bare GaN (101̄0) substrate, surface N atom (bonded to 3 Ga, and to Hf of the adsorbate; 0.2 Å above the adsorbate-free surface's top heavy atom) beside the adsorbed product of the step Hf(NMe2)4 → Hf(NMe2)3* + NMe2*, surface concentration Γ = 1.01 nm⁻² by r²SCAN on r²SCAN+rVV10 geometries (remark: the product may have lower forms) => Bader charge of N (ground state) -1.63 e, Bader charge of N (with the core hole, counting its charge) -1.36 e
NH₂/NH₃-terminated AlN(0001) (3:1, one adsorbate on each top Al atom), surface N atom (bonded to 2 H and Al, and to Al of the adsorbate; donating an H bond to N; level with the adsorbate-free surface's top heavy atom; one of 3 alike) beside intact adsorbed AlCl3, surface concentration Γ = 1.00 nm⁻² by r²SCAN on r²SCAN+rVV10 geometries (remark: the slab has an unscreened polarization field) => Bader charge of N (ground state) -1.67 e, Bader charge of N (with the core hole, counting its charge) -1.47 e
bare (111)-oriented iridium surface, N atom (in C6H18N3Si; bonded to 2 C and Si) of reacted SiH(NMe2)3 (split into C6H18N3Si (on Ir) and H (on Ir)), surface concentration Γ = 0.98 nm⁻² by r²SCAN on r²SCAN+rVV10 geometries (remark: other products may be lower) => Bader charge of N (ground state) -1.55 e
Ru(0001)-(2×2) with 0.25 ML of O in hcp sites, N atom (in NH2; bonded to 2 H, and to 2 Ru of the surface) of the adsorbed product of the step NH3 → NH2* + H* (NH3 dissociates at a bond to H), surface concentration Γ = 0.99 nm⁻² by r²SCAN on r²SCAN+rVV10 geometries (remark: the product may have lower forms) => Bader charge of N (ground state) -1.17 e, Bader charge of N (with the core hole, counting its charge) -1.20 e, adsorbate's gain of Bader electrons with the core hole (which overstates the charge transfer) 0.63
CH₃-functionalized a-SiO₂ with 4.1 Si-CH₃ sites per nm², N atom (in a molecule with no bond to the surface; bonded to C and N) of intact adsorbed 1,2,4-triazole, surface concentration Γ = 0.69 nm⁻² by r²SCAN on r²SCAN+rVV10 geometries (remark: one small patch, and a learned potential made the glass) => Bader charge of N (ground state) -0.72 e, Bader charge of N (with the core hole, counting its charge) -0.73 e, adsorbate's gain of Bader electrons with the core hole (which overstates the charge transfer) 0.10
bare RuAl (110) substrate, N atom (bonded to 2 C and Si) of intact adsorbed SiH3(NiPr2), surface concentration Γ = 1.00 nm⁻² by r²SCAN on r²SCAN+rVV10 geometries (remark: at best metastable, as a reacted form is lower) => Bader charge of N (ground state) -1.55 e, Bader charge of N (with the core hole, counting its charge) -1.35 e, adsorbate's gain of Bader electrons with the core hole (which overstates the charge transfer) 0.36
hexagonal Si₃N₄ (silicon nitride) (P6₃/m, No. 176), β-Si₃N₄ structure by r2SCAN meta-GGA => Bader charge of N (on the site beside 3 Si) -2.33 e, Bader charge of Si (on the site beside 4 N) 3.10 e
monoclinic HfO2 (P21/c), N on O's site next to interstitial H, charge 0, on the O site with 3 Hf at 2.04 to 2.14 Å, atom: N with 1 H at 1.03 Å, 3 Hf at 2.11 to 2.19 Å and 2 O at 2.58 to 2.63 Å, part of the defect by r2SCAN meta-GGA => Bader charge of N (ground state) -1.54 e